Calculated properties

r²SCAN run on Mg2PdGa8 (P4/mmm), neutral Mg vacancy, 33-atom cell, from the pure elements finished: formation enthalpy = 0.27 eV